Calculated properties

r²SCAN gives the point defect Si$_\text{i}$ in zinc-blende ZnS (remark: the spin is unsure; a lower state may be missing; this charge state isn't settled) a Si site-projected magnetic moment inside the PAW augmentation sphere, defect charge -1 of 0.18 μ_B.